compound  case  method  remark  result
reaction Rh(cod)(Cp)* → Rh(cod)* + (Cp)* on Rh(111) precovered with 1.3 (Cp) per nm²  1.57 nm² cell, cod: 1,5-cyclooctadiene  harmonic transition-state theory on r2SCAN+rVV10//rev-vdW-DF2  the same calculation in rev-vdW-DF2 missed its lab check on clean surfaces' barriers; the path may rise further; only an estimate, as no saddle converged; the slab's lower magnetic state isn't used; may be too fast, as any rise to the separated fragments isn't counted  log10 of the forward rate constant in s⁻¹ (200 °C) 6.5; log10 of the forward rate constant in s⁻¹ (300 °C) 7.6; log10 of the forward rate constant in s⁻¹ (400 °C) 8.4
reaction IrCp(CO)2* + H* → Ir(CO)2* + CpH* on Ir(100)  -  harmonic transition-state theory on rev-vdW-DF2  this method missed its lab check on barriers; an adsorbate's ring lies on the surface, and has nearly left its metal; the path may rise further; only an estimate, as no saddle converged  log10 of the forward rate constant in s⁻¹ (200 °C, per site at unit coverages) 0.4; log10 of the forward rate constant in s⁻¹ (300 °C, per site at unit coverages) 2.6; log10 of the forward rate constant in s⁻¹ (400 °C, per site at unit coverages) 4.1
the reaction (CH3)2NNH2* → N(CH3)2* + NH2* on Mo(110) precovered with 2.3 acac per nm²  1.75 nm² cell, acac: acetylacetonate  harmonic transition-state theory on RPBE//rev-vdW-DF2  the layer has a lower arrangement that the search missed; may be too fast, as any rise to the separated fragments isn't counted; the reactant is unbound in this method, so this means little  log10 of the forward rate constant in s⁻¹ (200 °C) 9.4; log10 of the forward rate constant in s⁻¹ (300 °C) 10.1; log10 of the forward rate constant in s⁻¹ (400 °C) 10.6
reaction Ru(PhEt)(chd)* → Ru(PhEt)* + chd* on Ru(10-11)  PhEt: ethylbenzene, chd: 1,3-cyclohexadiene  harmonic transition-state theory on optB88-vdW//rev-vdW-DF2  the same calculation in rev-vdW-DF2 missed its lab check on barriers; an adsorbed state has a lower form, perhaps behind a barrier; only an estimate, as no saddle converged  log10 of the forward rate constant in s⁻¹ (200 °C) -11.6; log10 of the forward rate constant in s⁻¹ (300 °C) -7.1; log10 of the forward rate constant in s⁻¹ (400 °C) -3.9